First-principles data

HSE12s gives Mn3Ga [P63/mmc] (remark: not the ground state) a calculated band gap of 0.00 eV. Measurements on Mn3Ga (tetragonal DO22, I4/mmm) find a band gap of 0 eV (a metal, no gap).
PBEsol gives MgCuP (001) [P4/nmm, No. 129] (18.3 Å thick) a calculated band gap of 0.19 eV.
revM11 gives Se5S3 [P1] a calculated band gap of 6.10 eV.
MS-PBEl gives Cr₂Al [P3̄m1, No. 164] a calculated band gap of 0.00 eV.
mBEEF gives Cu2GeSe2Te [Imm2] a calculated band gap of 0.00 eV.
PBEsol+DMFT gives LaRuFeP₂ [I4̄m2, No. 119] a calculated band gap of 0.00 eV.
HSE06 predicts that RbLiO (010) [Pnma, No. 62] (8.7 Å thick) has a calculated band gap of 2.44 eV.
r²SCAN+SOC gives BaAuGa₂ (001) [Cmcm, No. 63] (10.8 Å thick) a calculated band gap of 0.00 eV.
AM05 gives BaLaGeSn [Amm2, No. 38] a calculated band gap of 0.00 eV.
r²SCAN+D3(BJ) gives a sheet of Ta2Mo3S5Se5 [Cm] (2 layers) a calculated band gap of 0.00 eV.
mBEEF predicts that SrYZn₂Ga₂ (112̄0) [P3̄m1, No. 164] (8.9 Å thick) has a calculated band gap of 0.00 eV.
vdW-DF3-opt2 gives Ag₄SiO₄ (001) [P4₂/n, No. 86] (9.3 Å thick) a calculated band gap of 0.46 eV.